Computed values

Calculations on SrO2 in I4/mmm (compare: structure) with PBE against the same structure yield a PBE energy above the lower-lying structure in the trial's report of 37 meV per atom.